DFT results

the gas-phase ion-pair formation e⁻ + MoCp(allyl)(CO) → MoCp(CO)⁺ + allyl⁻ + e⁻ by B2GP-PLYP-D3(BJ)//ωB97X-D3(BJ) (remark: not checked against measurements; a ground state's spin is unsure) => thermochemical reaction threshold ΔE(0 K) 9.64 eV
the gas-phase dissociative ionization e⁻ + Ge(O)Me2 → GeMe2 + O⁺ + 2 e⁻ by B2GP-PLYP-D3(BJ)//ωB97X-D3(BJ) (remark: not checked against measurements; a structure keeps a stray imaginary mode) => thermochemical reaction threshold ΔE(0 K) 18.48 eV
electron-induced loss of a singly charged bromine cation from gas-phase SeBr3 leaving neutral SeBr2 and 2 free electrons by CCSD(T)//ωB97X-D3(BJ) (remark: not checked against measurements) => thermochemical reaction threshold ΔE(0 K) 12.25 eV
gas-phase dissociative ionization e⁻ + Sn(OMe)2 → Sn(OMe) + OCH3⁺ (rearranged) + 2 e⁻ by ωB97M-V//ωB97X-D3(BJ) (remark: not checked against measurements) => thermochemical reaction threshold ΔE(0 K) 10.65 eV